First-principles data

Task: estimate the DFT-PBEsol result for the band of the Si-O stretch of OH bonded to Si (mixed with the motion of the slab's own bonds; bend of OH bonded to Si; the higher in wavenumber of 2 such; 6 modes per cell) at the reacting site after the step O-SiMe3* + BCl3 → O-BCl2* + SiMe3Cl (earlier: SiMe3(NMe2) binds at O-H and loses NMe2 as HNMe2) on low-cristobalite SiO2(101) (single-silanol coverage: 4.9 nm⁻²) (1.6 nm² cell) (remark: the product may have lower forms).
Answer: bond length averaged over the stretching bonds 1.632 Å